{"formula": "interstitial H near the Al₂O₃/Ge(001) interface", "case": "0.2 Å into the Ge from interface 1, the upper (001) face of Ge against Al2O3, bonded to 1 O at charge +1, bonded to 1 Ge at charge -1", "xc": "TASK", "remark": "one site in one model; its depth differs with its charge; the same calculation in HSE06 missed its lab check", "thermodynamic transition level ε(+1/-1) relative to the Ge valence band maximum [eV]": 0.68}
{"formula": "near-interfacial oxygen vacancy in the GeO₂/Ge(001) system", "case": "layer: amorphous GeO₂, distance from interface 1: 2.7 Å, bonded atoms: 2 Ge", "xc": "TASK", "remark": "one site in one model; one charge is only metastable; includes a wider rearrangement of the stack; the carrier is trapped on other atoms nearby; its rebonding leaves an atom further out short of a bond; a charge may be bound only by the small cell; the same calculation in HSE06 missed its lab check", "thermodynamic transition level ε(0/-1) relative to the Ge valence band maximum [eV]": 0.90}
{"formula": "interstitial H near the HfO₂/Ge(001) interface", "case": "upper (001) Ge/HfO₂ face, interface 1, 7.0 Å into Ge, bonded to 2 Ge (charge +1) or 1 Ge (charge -1)", "xc": "r²SCAN", "remark": "one site in one model; the same calculation in HSE06 missed its lab check", "thermodynamic transition level ε(+1/-1) relative to the Ge valence band maximum [eV]": 0.17}